[CCSD(T)//ωB97X-D3(BJ)] O⁻ formation via the gas-phase ion-pair process PbO + e → O⁻ + Pb⁺ + e (remark: not checked against measurements; some of this molecule's thresholds have a large triples correction): minimum energy thermochemically required for the reaction at 0 K = 9.79 eV
[B2GP-PLYP-D3(BJ)//ωB97X-D3(BJ)] dissociative electron attachment to gas-phase SiCl₂(THF) yielding Cl⁻ and SiCl(THF), thf: tetrahydrofuran (remark: not checked against measurements): minimum energy thermochemically required for the reaction at 0 K = 0.89 eV
[ωB97M-V//ωB97X-D3(BJ)] electron-attachment-induced cleavage of vapor-phase C₂H₅Br into neutral CH₃CHBr and the atomic hydrogen anion, parent molecule: bromoethane (remark: not checked against measurements): minimum energy thermochemically required for the reaction at 0 K = 3.40 eV
[r²SCAN-D4//ωB97X-D3(BJ)] gas-phase dipolar dissociation e⁻ + SnCl₂(CO) → SnCl₂⁻ + CO⁺ + e⁻ (remark: not checked against measurements): minimum energy thermochemically required for the reaction at 0 K = 12.38 eV
[ωB97M-V//ωB97X-D3(BJ)] gas-phase dissociative electron attachment e⁻ + TaO(OMe) → TaO + OCH3⁻ (remark: not checked against measurements; spin-contaminated): minimum energy thermochemically required for the reaction at 0 K = 3.08 eV
[B2GP-PLYP-D3(BJ)//ωB97X-D3(BJ)] gas-phase dissociative ionization e⁻ + MoO2MeCl → MoO2Me⁺ + Cl + 2 e⁻ (remark: not checked against measurements): minimum energy thermochemically required for the reaction at 0 K = 12.95 eV
[r²SCAN-D4//ωB97X-D3(BJ)] the gas-phase dissociative electron attachment e⁻ + SiMeEt → SiEt⁻ + CH3 (remark: not checked against measurements): minimum energy thermochemically required for the reaction at 0 K = 1.85 eV
[B2GP-PLYP-D3(BJ)//ωB97X-D3(BJ)] gas-phase dissociative ionization e⁻ + Ru(CO)2(CNMe) → Ru(CO)2 + CNMe⁺ + 2 e⁻, CNMe: methyl isocyanide (remark: not checked against measurements): minimum energy thermochemically required for the reaction at 0 K = 13.29 eV
[ωB97M-V//ωB97X-D3(BJ)] gas-phase dissociative electron attachment e⁻ + PCl2(OtBu) → PCl2 + OtBu⁻ (remark: not checked against measurements): minimum energy thermochemically required for the reaction at 0 K = 1.95 eV
[PBE0-D3(BJ)//ωB97X-D3(BJ)] the gas-phase dissociative electron attachment e⁻ + SeH(NEtMe) → SeH⁻ + NEtMe (remark: not checked against measurements): minimum energy thermochemically required for the reaction at 0 K = -0.15 eV
[B2GP-PLYP-D3(BJ)//ωB97X-D3(BJ)] the gas-phase dissociative electron attachment e⁻ + TiCl3(NHtBu) → TiCl3 + NHtBu⁻ (remark: not checked against measurements): minimum energy thermochemically required for the reaction at 0 K = 2.88 eV
[PBE0-D3(BJ)//ωB97X-D3(BJ)] fragmentation of an isolated SiCl₂(NH₃) molecule into SiCl₂⁻ and NH₃ upon electron attachment (remark: not checked against measurements): minimum energy thermochemically required for the reaction at 0 K = -0.36 eV